Simulation summary

r2SCAN+U+rVV10 gives Na2Mn2(C2O4)3·2H2O (#14) an energy of formation of -1.48 eV per atom. r2SCAN+rVV10 gives C4H8Br2N4 (#14) an energy of formation of -0.07 eV per atom. r2SCAN meta-GGA gives Au2Pd9V (#123) an energy of formation of -0.15 eV per atom. r2SCAN+rVV10 predicts that ZrKRbBr6 (#163) has an energy of formation of -1.78 eV per atom. r2SCAN+U predicts that V4Cu3O12 (#204) has an energy of formation of -1.84 eV per atom. r2SCAN+U gives IrNiCa2O6 (#12) an energy of formation of -2.00 eV per atom. r2SCAN+rVV10 gives C7H5CuN3O2 (Pnma) an energy of formation of -0.10 eV per atom. r2SCAN meta-GGA predicts that InAuGd (#189) has an energy of formation of -0.82 eV per atom. r2SCAN+rVV10 gives C16H18NPS2 (#2) an energy of formation of -0.05 eV per atom. r2SCAN meta-GGA gives MnV3 (#63) an energy of formation of -0.06 eV per atom. r2SCAN meta-GGA predicts that MoLaN3 (#11) has an energy of formation of -1.07 eV per atom. r2SCAN meta-GGA predicts that Al8Cu4Yb (#139) has an energy of formation of -0.33 eV per atom.